The (0001) surface of beta-Ge3N4 (space group P63/m) (6.2 Å film) was studied in SCAN, where its electron affinity equals 5.02 eV.

Mn2FeCo2Ni7 (space group Pm) was studied in DFT (r2SCAN), where its density of states within about 0.4 eV of the Fermi level equals 0.590 states/eV per atom, its spin polarisation near the Fermi level equals -44.76 %, its largest spin moment on one atom equals 3.519 μB and its energy of mixing from Mn3Co2Ni7 and Fe3Co2Ni7 in the P2/m structure equals 2.227 meV/atom.

Within DFT-PBE, Sn_Ga in a sheet of NiGa2S4 (1 out of 8) (remark: not the ground state) is found to have a substitution energy of 1.73 eV.

Within DFT (r2SCAN), the (100) surface of HfZr5N6 (space group C2/m) (6.9 Å film) is found to have a theoretical band gap of 0.00 eV.